crystal & space group & system & theory & result \\
\hline
NaSbTe2(100) slab & Fd-3m, No. 227 & - & r²SCAN+rVV10 & valence band maximum below the vacuum level 4.72 eV \\
Mg2LiSbP(110) slab & Cmcm, No. 63 & - & LDA & workfunction 3.66 eV \\
GeAsSe & Pnna & (001) surface & r²SCAN+D4 & surface energy γ 0.13 J m⁻² \\
Ni3MgO4 & Pm-3m, No. 221 & - & r2SCAN & formation energy per atom -1.64 eV atom⁻¹ \\